{"compound": "HfSbCl", "space_group": "P3m1", "system": "two-dimensional crystal, 3 monolayers", "method": "rSCAN", "density of electronic states g(E) within roughly 0.2 eV on either side of the Fermi level [states/eV per atom]": 0.532}
{"compound": "Na2Bi2SeS3", "space_group": "Imm2", "method": "LDA", "formation energy from the elements [eV atom⁻¹]": -0.79}
{"compound": "zinc-blende NbN (110) surface", "system": "film thickness 10.1 Å", "method": "PBE", "vacuum work function [eV]": 4.22, "measured": "NbN (phase not stated): work function 3.92 eV"}
{"compound": "In4Se3S", "space_group": "P3m1", "system": "biaxially strained by +1% in the (0001) plane", "method": "HSE06", "calculated largest E_g near the Fermi energy [eV]": 1.034, "calculated energy gap between occupied and unoccupied states [eV]": 1.034}